Computed values

* α′-europium orthosilicate, (101) surface: r2SCAN meta-GGA E_vac − EF 2.73 eV
* calcite-type indium borate: HSE06 hybrid DFT electron complexity factor (HSE06) 1, effective mass m* of electrons along the axis of smallest mass from the HSE06 hybrid functional 0.41 m₀, HSE06 electron effective mass along the heaviest direction 0.64 m₀, assured HSE06 conduction-band complexity factor 1, assured HSE06 electron DOS effective mass 0.47 m₀, minimum vertical separation between the two lowest conduction bands near the CBM (HSE06, up to 5 eV) 3.43 eV
* Ba1 C2 N4 Zn1 (Pbca, no. 61): r2SCAN+rVV10 bulk modulus 51 GPa
* lutetium pyrogermanate (Lu2Ge2O7) (C2/m, no. 12), Na incorporated on the Lu sublattice: the study of a defect (r2SCAN, against HSE06's band edges, with one trapped carrier's self-interaction removed) defect formation energy for a midgap Fermi level, minimized over the allowed atomic chemical potentials 1.40 eV
* Br1 Cu8 F31 Sr8 (Cm, no. 8): r2SCANh calculated Eg 3.23 eV
* Mg2 N4 Si1 Sn1 (I-42m, no. 121), (111) surface: r2SCAN meta-GGA (remark: may be polar) surface formation energy 2.26 J m-2
* CuMgV2O7 (Cc): r2SCAN meta-GGA shear modulus μ 32 GPa, Young's modulus 84 GPa
* SrSiO3 (Pm-3m), Ti on Si's site: r2SCAN, against HSE06's band edges donor level below the CBM 4.38 eV, EA − EV 4.05 eV, deepest defect level measured from the nearest band edge 0.66 eV
* CaPb2TeO6 (R-3): r2SCAN+U, scaled to measurement Mn²⁺ luminescence energy from r2SCAN+U 2.18 eV
* α-sodium aluminate (R-3m, no. 166): r2SCAN meta-GGA bulk modulus 150 GPa
* Ir2 N1 Zr4 (Fd-3m, no. 227), (111) surface: r2SCAN meta-GGA (remark: on the Zr3N side of (111), with the saddle 0.93 eV below the gas) kinetic barrier to dissociative adsorption of H2O gas with the r2SCAN meta-GGA 0.00 eV
* Al8 Cr4 Dy1 (I4/mmm, no. 139): r2SCAN meta-GGA average volume per atom 16.2 Å³ per atom
* In1 N2 Ti4 (Cmcm, no. 63): r2SCAN meta-GGA formation enthalpy -1.20 eV/atom
* In5 Mg3 (Cmmm, no. 65): r2SCAN meta-GGA formation enthalpy -0.10 eV/atom
* K1 P3 Zn4 (R-3m, no. 166): r2SCAN meta-GGA shear modulus μ 36 GPa, Young's modulus 89 GPa
* Sc2Ir5ZnB2 (P4/mbm), (110) surface, another cut: r2SCAN meta-GGA surface formation energy 2.28 J m-2
* manganese orthosilicate (Mn2SiO4) (Pnma, no. 62), (100) surface: r2SCAN meta-GGA surface formation energy 0.77 J m-2
* Ag8 Al1 (I4/mmm, no. 139): r2SCAN meta-GGA magnetic moment per atom 0.00 μB/atom
* As3 Sb1 Sn2 Zn2 (C2, no. 5): r2SCAN+rVV10 crystallographic density Dx 5.61 g/cm3, ΔE vs. competing phases 14 meV/atom, cohesive energy per atom 2.96 eV/atom
* rhombohedral germanium telluride: r2SCAN+rVV10 crystallographic density Dx 6.12 g/cm3, ΔE vs. competing phases 24 meV/atom, cohesive energy per atom 3.33 eV/atom [measured: density 6.19 g/cm³ (rhombohedral), cohesive energy 3.05 eV per atom (heats of formation)]
* B16 Ca7 O48 Sb1 Zr8 (P-1, no. 2): PBE0 average volume per atom 11.5 Å³ per atom
* Co4 Zn1 (I4/m, no. 87): r2SCAN meta-GGA magnetic moment per atom 1.39 μB/atom
* magnesium hafnate (MgHfO3) (R-3, no. 148), (0001) surface: the study of adsorption in HSE06 (starting from r2SCAN's structures) DFT-HSE06 adsorption energy of atomic fluorine 2.14 eV
* As2 Mg2 Sr1 (P-3m1, no. 164): r2SCAN+rVV10 shear modulus μ 41 GPa, Young's modulus 97 GPa